| formula | symmetry | case | functional | remark | result | experiment |
|---|---|---|---|---|---|---|
| TaTi₃CN | Cm, monoclinic | - | PET-OMat-S (machine-learned potential) | without LO-TO splitting | highest zone-center phonon 678 cm⁻¹ | - |
| Cd₄S₂SeTe | Cm, monoclinic | - | optB88-vdW | doubtful: the gap is so narrow that the bands may be inverted | hole mass (harmonic mean over directions) 0.161 m_e | - |
| BaSrGe | F-43m | - | PET-OMat-S (machine-learned potential) | - | bulk modulus 23 GPa | - |
| Ti₂Pt₂Ni₂InAl | P4̄m2, tetragonal | +1% uniaxial strain parallel to [001] | rev-vdW-DF2 | - | density of states within about 0.2 eV of the Fermi level 0.825 states/eV per atom | - |
| Ag₂Al₇ | P3̄1m, trigonal | - | MS-B86bl | - | volume 16.5 Å³ per atom | - |
| AgSn2 | Fm-3m | -0.8% biaxial strain in the (111) plane | hybrid DFT (HSE06) | - | energy relative to the unstrained cell 0.246 meV/atom; mean in-plane stress, positive in tension -0.148 GPa | - |
| NiSi₂P₃ | Imm2, orthorhombic | +3% uniaxial strain parallel to [100] | DFT (LDA) | - | density of states within about 0.2 eV of the Fermi level 0.276 states/eV per atom; uniaxial stress, positive in tension 3.707 GPa | - |
| CsLiCdS₂ | I4̄m2, tetragonal | - | WC | - | hole mass (harmonic mean over directions) 0.668 m_e | - |
| RhPt₅ | C2/m, monoclinic | - | DFT (PBEsol) | without LO-TO splitting | highest zone-center phonon 212 cm⁻¹ | - |
| InGa4As2Sb3 | Imm2 | -1% biaxial strain in the (001) plane | DFT (PBEsol) | - | lowest optical phonon at the zone centre (negative if imaginary) 38.15 cm⁻¹ | - |
| In₃NAs₂ | P3m1, trigonal | (101̄0) in-plane biaxial strain of +2% | DFT (r2SCAN) | - | density of states within about 0.2 eV of the Fermi level 0.112 states/eV per atom; energy relative to the unstrained cell 6.539 meV/atom; mean in-plane stress, positive in tension 2.223 GPa | - |
| Fr₂AgGaF₆ | Fm3̄m, cubic | (111) in-plane biaxial strain of -0.75% | DFT (r2SCAN) | - | volume 17.5 Å³ per atom | - |
| CaLu₂SnO₆ | R3, rhombohedral | - | r2SCAN+D3(BJ) | doubtful | hole mass (harmonic mean over directions) 4.363 m_e | - |
| MgGePN | I2₁2₁2₁, orthorhombic | - | DFT (PBEsol) | - | volume 16.0 Å³ per atom | - |
| Ba2Cu2In | Immm | - | HSE12s | doubtful: this method may have relaxed the cell to another structure than the given one | volume 30.9 Å³ per atom | - |
| Zn4CdS5 | I-4m2 | - | DFT (PBEsol) | - | formation energy -0.78 eV per atom | - |
| infinite-layer SrCuO2 | P4/mmm | +1.2% uniaxial strain along [110] | HISS | - | calculated band gap 0.00 eV | unstrained SrCuO2 (phase not stated): optical gap 1.8 eV (charge-transfer gap) |
| In₇N₂P₄As | R3m, rhombohedral | -0.75% uniaxial strain parallel to [112̄0] | r2SCAN+D4 | - | energy relative to the unstrained cell 0.318 meV/atom; uniaxial stress, positive in tension -0.642 GPa | - |
| BaLaHf₂O₆ | P4/mmm, tetragonal | - | MACE-MPA-0 (machine-learned potential) | - | formation energy -3.45 eV per atom | - |
| Ta₂WIr | Fm3̄m, cubic | - | DFT (r2SCAN) | without LO-TO splitting | highest zone-center phonon 188 cm⁻¹ | - |
| Pt₂Al₃ | I4/mmm, tetragonal | - | rSCAN | - | density of states within about 0.2 eV of the Fermi level 0.228 states/eV per atom | - |
| Pt₃Rh | Pm3̄m, cubic | pressure: 4 GPa | PET-OMAD-S (machine-learned potential) | - | lowest optical phonon at the zone centre (negative if imaginary) 138.6 cm⁻¹ | - |
| Ga₅NP₃As | R3m, rhombohedral | - | MACE-MPA-0 (machine-learned potential) | - | formation energy -0.29 eV per atom | - |
| diamond cubic elemental silicon | - | - | EV93 | - | calculated band gap 0.93 eV | band gap 1.14 eV (undoped) |
| B1 baria | - | pressure: 0.5 GPa | LC-ωPBE | - | volume 20.9 Å³ per atom | - |
| V₆IrCo | Pm3̄, cubic | - | PET-OMat-S (machine-learned potential) | - | formation energy -0.33 eV per atom | - |
| Ti₂SnN | R3m, rhombohedral | - | LDA+SOC | doubtful: it includes the strain energy of another functional's geometry | formation energy -1.32 eV per atom | - |
| PtNiAl₂ | Fm3̄m, cubic | - | DFT (PBEsol) | - | elastic constant C44 102.0 GPa; Drude plasma energy (mean over directions) 7.280 eV; resistivity times mean free path, ρλ (mean over directions) 7.920 10⁻¹⁶ Ω m²; Poisson's ratio (Hill average) 0.382 | - |
| V₃Zn₆Al₂Ga | C2/m, monoclinic | pressure: 2 GPa | hybrid DFT (HSE06) | - | calculated band gap 0.00 eV | - |
| YRhInGa₄ | P4/mmm, tetragonal | - | DFT (r2SCAN) | - | resistivity from phonons at 300 K (in the basal plane) 13.12 μΩ cm; resistivity from phonons at 300 K (along c) 20.38 μΩ cm; electron-phonon coupling constant λ 0.301; electrons' mean free path at 300 K 12.15 nm | - |
| Zr₃AgZn₂ | P4/mmm, tetragonal | - | PET-MAD-S 1.6 (machine-learned potential) | - | shear modulus (Hill average) 23.73 GPa; Young's modulus (Hill average) 66.26 GPa; elastic constant C11 121.2 GPa; elastic constant C12 99.86 GPa; elastic constant C13 101.9 GPa; elastic constant C33 109.7 GPa | - |
| LaAgOS | P4/nmm | - | DFT (r2SCAN) | without LO-TO splitting | highest zone-center phonon 461 cm⁻¹ | - |